First-principles data

compound; case; theory; remark; total ionisation cross section σ_ion for 50 eV electrons [Å²]; total ionisation cross section σ_ion for 70 eV electrons [Å²]; total ionisation cross section σ_ion for 100 eV electrons [Å²]; total ionisation cross section σ_ion for 200 eV electrons [Å²]; total ionisation cross section σ_ion for 500 eV electrons [Å²]; total ionisation cross section σ_ion for 1000 eV electrons [Å²]
gaseous Rh(allyl)(CO)2; name: (allyl)dicarbonylrhodium; binary-encounter-Bethe (BEB) theory on G0W0 levels//ωB97X-D3(BJ); not checked against measurements; 19.4; 20.8; 20.5; 16.8; 10.1; 6.22
gaseous AlCl2(PH3); name: dichloro(phosphine)aluminium; binary-encounter-Bethe (BEB) theory on G0W0 levels//ωB97X-D3(BJ); not checked against measurements; 15.2; 15.3; 14.3; 10.6; 5.89; 3.49
gaseous Ir(dmae)2; name: bis(2-dimethylaminoethoxo)iridium; binary-encounter-Bethe (BEB) theory on G0W0 levels//ωB97X-D3(BJ); not checked against measurements; 40.8; 42.8; 41.6; 33.1; 19.5; 11.8
gaseous Zr(NH2)3; name: triamidozirconium; binary-encounter-Bethe (BEB) theory on G0W0 levels//ωB97X-D3(BJ); not checked against measurements; 14.4; 14.9; 14.3; 11.3; 6.59; 3.99
gaseous FeF(CO)3; name: tricarbonylfluoroiron; binary-encounter-Bethe (BEB) theory on G0W0 levels//ωB97X-D3(BJ); "not checked against measurements; a ground state's spin is unsure"; 11.8; 13.5; 14.1; 12.6; 8.24; 5.24
gaseous Ge(NH2)(dmamp); name: amido(1-dimethylamino-2-methyl-2-propoxo)germanium; binary-encounter-Bethe (BEB) theory on G0W0 levels//ωB97X-D3(BJ); not checked against measurements; 26.9; 28.4; 27.6; 21.8; 12.7; 7.71
gaseous Mo(C2H4); name: (ethylene)molybdenum; binary-encounter-Bethe (BEB) theory on G0W0 levels//ωB97X-D3(BJ); not checked against measurements; 14.2; 14.3; 13.5; 10.3; 5.93; 3.56
gaseous HfBr(NMe2)2; name: bromobis(dimethylamido)hafnium; binary-encounter-Bethe (BEB) theory on G0W0 levels//ωB97X-D3(BJ); not checked against measurements; 26.1; 27.0; 25.8; 20.0; 11.6; 6.97
gaseous AlMe(hfac); name: (hexafluoroacetylacetonato)(methyl)aluminium; binary-encounter-Bethe (BEB) theory on G0W0 levels//ωB97X-D3(BJ); not checked against measurements; 20.1; 22.9; 23.8; 20.7; 13.2; 8.26
gaseous Ru(CO)3(tBu-dad); name: tricarbonyl(1,4-di-tert-butyl-1,4-diazabutadiene)ruthenium; binary-encounter-Bethe (BEB) theory on G0W0 levels//ωB97X-D3(BJ); not checked against measurements; 45.3; 48.3; 47.5; 38.3; 22.7; 13.9
gaseous Sn(OMe); name: methoxotin; binary-encounter-Bethe (BEB) theory on G0W0 levels//ωB97X-D3(BJ); not checked against measurements; 9.44; 9.60; 9.09; 6.98; 4.01; 2.41
gaseous Ni(CO)(PH3); name: carbonyl(phosphine)nickel; binary-encounter-Bethe (BEB) theory on G0W0 levels//ωB97X-D3(BJ); not checked against measurements; 12.5; 13.4; 13.5; 11.6; 7.57; 4.83
gaseous TaCl2(OH); name: dichloro(hydroxo)tantalum; binary-encounter-Bethe (BEB) theory on G0W0 levels//ωB97X-D3(BJ); "not checked against measurements; a ground state's spin is unsure; spin-contaminated"; 13.8; 14.3; 13.7; 10.7; 6.23; 3.76
gaseous Al(tBu); name: (tert-butyl)aluminium; binary-encounter-Bethe (BEB) theory on G0W0 levels//ωB97X-D3(BJ); not checked against measurements; 15.7; 16.0; 15.1; 11.5; 6.51; 3.89
gaseous Y(NMe2)3; name: tris(dimethylamido)yttrium; binary-encounter-Bethe (BEB) theory on Hartree-Fock orbitals with an ωB97M-V threshold; not checked against measurements; 26.5; 28.1; 27.5; 21.8; 12.8; 7.77